Computed values

Formula & Theory & Result \\
\hline
I-42d CdGeAs2(110) on P21/c LaVO4(010), fit 2 & r²SCAN+rVV10 with HSE06 band edges & valence band offset (CdGeAs2 relative to LaVO4) 3.99 eV; conduction band offset (CdGeAs2 relative to LaVO4) -0.677 eV \\
film of Ag2O3(110) on TiO2(110) (P42/mnm) & r²SCAN+rVV10 with HSE06 band edges & valence band offset (Ag2O3 relative to TiO2) -0.619 eV; conduction band offset (Ag2O3 relative to TiO2) -2.29 eV \\